First-principles data

GGA-PBEsol predicts that the band of the bend of OH bonded to Si (mixed with the Si-O stretch of OH bonded to Si; 2 modes per cell) at the reacting site before the step O-H* + O-HfI3* → (O)2HfI2* + HI (earlier: HfI4 binds at O-H and loses I as HI) on a-SiO2 surface at a coverage of 4.1 OH/nm² (1.5 nm² surface cell) (remark: not checked against measurements; one small patch, and a learned potential made the glass) has an infrared band strength per cell for out-of-plane polarisation of 19 km/mol. HSE predicts that the N–Sn complex (N_O–Sn_Hf) in monoclinic HfO2 [P21/c] (charge +2, spin 1/2, on the O site with 3 Hf at a mean 2.08 Å, about C1 symmetry, nucleus: Hf with 7 O at 2.05 to 2.26 Å, 3.06 Å from the atom with the most spin) (remark: the isotropic part lacks core polarization) has a ¹⁷⁷Hf isotropic hyperfine parameter a_iso of 16.3 MHz and a ¹⁷⁷Hf dipolar HFC A_dip (A∥ = A_iso + 2A_dip) of 1.51 MHz. r²SCAN gives an In atom (with a share of the trapped electrons; neighbours O at 2.08, 2.09 and 2.24 Å; nearest metal In at 2.92 Å; 1.36 Å from the defect) at an O vacancy (charge 0; the missing O was bonded to 4 In; nearest metals In at 1.4 Å, In at 2.1 Å, In at 2.2 Å, In at 2.5 Å and In at 3.8 Å) in amorphous phase of In-Ga-Zn-O with 10:1:1 cation stoichiometry (remark: not checked against measurements; a learned potential made the glass; it may ionize in a larger cell; with the core hole its sign may differ) an initial-state ΔBE(In 1s) vs. the In mean in the defect-free film of 0.37 eV and a change in the atom's initial-state In 1s binding energy on introducing the defect of 0.42 eV. rev-vdW-DF2 predicts that the reaction HI* + O* → OH* + I* on Al/Cu-terminated η2-CuAl(001) (axes b < c < a) (remark: this method missed its lab check) has a reaction barrier referenced to the separately adsorbed reactants of 0.30 eV. ωB97M-V//r2SCAN+rVV10 gives the reaction Y(CH3COO)* + CH3COOH(g) → Y(CH3COO)2* + H* (on O) at a top Y atom (originally bonded to 5 O) on bare bixbyite-type Y2O3(111) (1.94 nm² supercell) (remark: not checked against measurements; a state may be metastable) a ΔE_uptake of the ligand of -2.10 eV. GGA-PBEsol predicts that polar orthorhombic (Pca21) HfO2 with N on 1.56% of the anion sites and H on 1.56% of the anion sites (unclamped Hf32O62NH supercell, homogeneous polarization inversion that interconverts the polar and nonpolar layers) (remark: not checked against measurements; another path to the same state is lower) has a polarization reversal barrier of 101.9 meV per formula unit. r2SCAN+rVV10 predicts that RuCp2/IrO2(110), bare surface (molecular adsorption, coverage 0.83 nm⁻²) (remark: this method missed its lab check; partly dissociated, with a bond stretched by over 18%; distant slab atoms move, so it may depend on the cell's size; the thin slab distorts) has an E_slab+ads − E_slab − E_ads,free of -3.31 eV. HSE06 on r2SCAN geometries gives an O atom (bonded to 3 Ga; 2.68 Å from the defect) at an O vacancy holding one H (charge -1; as H on metal; the missing O was bonded to 3 Ga; nearest metals Ga at 1.6 Å, Ga at 1.7 Å, Ga at 2.2 Å, Ga at 3.2 Å and Ga at 3.3 Å) in a-Ga-Zn-O (cation ratio Ga:Zn = 5:1) (remark: such values missed their lab check; a learned potential made the glass; metals trap two of the electrons) a C_Q(¹⁷O) of 6.25 MHz.